DFT results

[r2SCAN+rVV10] monoclinic Sc3Te2Se2 in C2/m, monoclinic: stiffness coefficient c11 = 106 GPa, stiffness coefficient c12 = 37.8 GPa, stiffness coefficient c13 = 31.4 GPa, stiffness coefficient c22 = 118 GPa, stiffness coefficient c23 = 17.9 GPa, stiffness coefficient c33 = 114 GPa
[r2SCAN meta-GGA] monoclinic Sc6PTe3S2 in C2/m, monoclinic: stiffness coefficient c46 = 17.9 GPa